{"formula": "LaB2C", "sg": "#166", "xc": "PBEsol", "average DOS within approximately ±0.4 eV of the Fermi level [states/eV per atom]": 0.305}
{"formula": "(100)-oriented B5N4P surface", "sg": "#82", "case": "9.0 Å film", "xc": "HSE06", "mean NN distance [Å]": 1.548, "geometric slab thickness excluding atomic radii [Å]": 8.200, "separation of the closest pair of atoms [Å]": 1.381}